| formula | system | theory | remark | singlet–triplet electronic energy gap (E_S − E_T) [eV] |
|---|---|---|---|---|
| gaseous MoCl4(PMe3) | name: tetrachloro(trimethylphosphine)molybdenum | r2SCAN-D4//ωB97X-D3(BJ) | the singlet is spin-contaminated, so the true gap is probably about twice this | 0.38 |
| gaseous TiCl(OH)2⁻ | triplet, anion of: chlorodihydroxotitanium | ωB97M-V//ωB97X-D3(BJ) | the singlet is spin-contaminated, so the true gap may differ much; a ground state's spin is unsure | 0.07 |
| gaseous TiMe⁻ | triplet, anion of: methyltitanium | PBE0-D3(BJ)//ωB97X-D3(BJ) | the singlet is spin-contaminated, so the true gap is probably about twice this | 0.45 |
| gaseous Te(OH)⁺ | triplet, cation of: hydroxotellurium | ωB97M-V//ωB97X-D3(BJ) | the singlet is spin-contaminated, so the true gap is probably about twice this | 0.27 |
| gaseous Ni(OAc)⁻ | triplet, anion of: (acetato)nickel | B2GP-PLYP-D3(BJ)//ωB97X-D3(BJ) | the singlet is spin-contaminated, so the true gap is probably about twice this; a ground state's spin is unsure | 0.14 |
| gaseous BiCl2⁻ | triplet, anion of: bismuth dichloride | ωB97M-V//ωB97X-D3(BJ) | - | 0.16 |
| gaseous MoOI2 | name: diiodooxomolybdenum | r2SCAN-D4//ωB97X-D3(BJ) | the singlet is spin-contaminated, so the true gap is probably about twice this | 0.18 |
| gaseous PdF2 | name: palladium difluoride | r2SCAN-D4//ωB97X-D3(BJ) | the singlet is spin-contaminated, so the true gap may differ much; a ground state's spin is unsure | 0.15 |